First-principles data

crystal	case	method	remark	result
(111)-oriented polar orthorhombic ZrO2 (space group Pca2_1) between short-circuited (0001)-oriented ruthenium electrodes	6 cation planes thick, hcp Ru strained to fit the film, abrupt single-domain model, polarization counted from cubic fluorite, polarized from bottom to top, with one O vacancy just above cation plane 1 from the bottom (by its place in the cubic fluorite), on a site that is fourfold in the bulk, one per 46 Å², neutral cell	r2SCAN+rVV10	not checked against measurements; includes a local reversal of the film's polarization	E_f(vacancy) (vs. O2 at 0 K, uncorrected) 4.98 eV
wurtzite-phase AlN(0001) layer between two aluminum (111) contacts held at the same potential	8 cation planes thick, fcc Al strained to fit the film, abrupt single-domain model, polarized from bottom to top, with one N vacancy in the layer of cation plane 4 from the bottom, one per 58 Å², neutral cell	PBEsol on r2SCAN+rVV10 geometries	not checked against measurements; an electrode reconstructed	E_f(vacancy) (vs. N2 at 0 K, uncorrected) 5.30 eV